Simulation summary

According to r2SCAN, NiAuSn (I4/mmm) (-0.75% [100] uniaxial strain) has a lowest optical phonon frequency at Γ (imaginary shown as negative) of 61.09 1/cm. According to r2SCAN, HfTaIn4 (P4/mmm) (biaxial ε∥ = -2%, (001) plane) (remark: without LO-TO splitting) has a highest-frequency Γ mode without LO–TO splitting of 169 1/cm. According to r2SCAN, Sn2Si5Ge (Pm) has a formation enthalpy of 0.11 eV per atom. According to HSE06, wolframite-type indium orthovanadate (biaxially strained by +3% in the (001) plane, cell otherwise fixed) has a calculated Eg^dir of 2.975 eV. According to LDA, Sr2PbS4 (P21/m) has an atomic volume of 25.8 Å3/atom. According to r2SCAN, H4MgCdO4 (P1) has a formation enthalpy of -1.50 eV per atom. According to GW (G₀W₀@r2SCAN), scandium oxide bromide (ScOBr) (P4/nmm) has a calculated bandgap energy of 6.10 eV. At the HSE06 level, BeZn2Se3 (P3m1) (with the lattice vectors of BeZn2S3) shows a calculated Eg^dir of 3.749 eV. At the PBEsol level, Pd5ZnP (P4/mmm) shows an electronic density of states near the Fermi level (within about 0.2 eV) of 0.415 states/eV per atom. According to SevenNet-0 (machine-learned potential), Zr2NiAu (P4mm) has an isotropic shear modulus μ (Hill approximation) of 17.78 GPa, a Young's modulus (Voigt–Reuss–Hill average) of 51.24 GPa, a C11 of 177.5 GPa, a C12 of 149.8 GPa, a C13 of 122.7 GPa and a C33 of 161.2 GPa. At the r2SCAN level, LaMo2Si2C (P4/mmm) (+0.8% [110] uniaxial strain) shows an atomic volume of 16.4 Å3/atom. At the r2SCAN level, Y3InN (Pm-3m) (remark: without LO-TO splitting) shows a highest-frequency Γ mode without LO–TO splitting of 404 1/cm. According to HSE06, W2GaP (P4mm) has a calculated bandgap energy of 0.00 eV. At the WC level, Cd5SSe3Te (R3m) (at a pressure of 2 GPa) (remark: doubtful: the gap is so narrow that the bands may be crossed or inverted) shows a calculated bandgap energy of 0.04 eV. According to mBEEF, Mg3TaPd4 (P4/mmm) has an electronic density of states near the Fermi level (within about 0.2 eV) of 0.418 states/eV per atom. According to r2SCAN, CaCoSn (P4/nmm) has a net magnetization of 0.55 μB per atom.